Calculated properties

As measured, In1 Na1 S2 (R-3m) has a band gap of 2.3 eV. In1 Na1 S2 [R-3m] was studied in B3LYP, where its theoretical band gap E<sub>g</sub> equals 3.14 eV.